DFT results

Calculations on polar orthorhombic Hf₀.₅Zr₀.₅O₂ (space group 29) with a cation-site Ti fraction of 12.5% ((001) film at -2% biaxial strain, one quasi-random Hf14Zr14Ti4O64 cell, single domain, axis 1 the long one and 3 along the polarization as counted from fluorite) with DFT (PBEsol) (remark: not checked against measurements) yield a piezoelectric modulus e33 of -0.78 C/m2, a piezoelectric modulus e31 of -1.32 C/m2, a piezoelectric modulus e32 of -1.91 C/m2, a piezoelectric modulus e15 of -0.17 C/m2 and a piezoelectric modulus e24 of 0.99 C/m2.